Calculated properties

| Formula | Symmetry | System | Functional | Result |
|---|---|---|---|---|
| hexagonal Ta2Fe3Al intermetallic | P6_3/mmc | - | r2SCAN | magnetization M 0.00 μB per atom |
| hexagonal Hf5CuPb3 intermetallic | P6_3/mcm | - | r2SCAN | Hf 5d partial density of states at the Fermi level per eV per Hf atom 1.03; Cu 3d partial density of states at the Fermi level per eV per Cu atom 0.11; Pb 6s partial density of states at the Fermi level per eV per Pb atom 0.013; Pb 6p partial density of states at the Fermi level per eV per Pb atom 0.11 |
| tetragonal magnesium platinum antimonide MgPt6Sb | P4/mmm | Mössbauer signal from 121Sb nuclei | r2SCAN | Sb Mössbauer isomer shift with respect to InSb 0.81 mm/s; Sb quadrupole coupling constant 0.16 mm/s; Vzz(Sb) -0.36 ×10²¹ V/m²; asymmetry parameter of the electric field gradient at Sb 0.00 |
| rhombohedral Ag1 B2 Cs1 F8 | R-3 | - | r2SCAN | average electron effective mass 0.87 m0 |
| hexagonal Co3Ni intermetallic | P6_3/mmc | - | r2SCAN | E_form -0.02 eV/atom |
| La3Pd4Si2 | C2/m | - | r2SCAN | n(La 5d) per atom summed over filled states 2.0; centroid of the occupied La 5d PDOS (EF = 0) -2.30 eV; n(La 4f) per atom summed over filled states 0.2; centroid of the occupied La 4f PDOS (EF = 0) -2.02 eV; n(Pd 4d) per atom summed over filled states 9.2; centroid of the occupied Pd 4d PDOS (EF = 0) -3.49 eV |
| triclinic C20H14F4I2N2O4 | P-1 | - | r2SCAN+rVV10 | calculated Eg (direct) 2.73 eV; calculated band gap with SOC 2.67 eV |
| monoclinic hafnium zirconium cobalt arsenide HfZrCoAs | P2_1/m | - | r2SCAN | average Bader charge of Hf 1.51 e; average Bader charge of Zr 1.47 e; average Bader charge of Co -1.44 e; average Bader charge of As -1.54 e |